Computed values

[DFT (LDA)] Ge₂N₂O [Cmc2₁]: hole mass (harmonic mean over directions) = 1.786 m_e
[DFT-PBE] Ga₂Ti [P6/mmm]: volume = 16 Å³ per atom